{"formula": "bismuth selenoiodide", "sg": "P2_1/m, #11", "xc": "PET-OMat-S+D3(BJ) (machine-learned potential)", "lowest optical phonon frequency at Γ (imaginary shown as negative) [cm⁻¹]": 37.50}
{"formula": "V5Si", "sg": "Cmmm, #65", "xc": "MACE-MPA-0 (machine-learned potential)", "lowest optical phonon frequency at Γ (imaginary shown as negative) [cm⁻¹]": 119.4}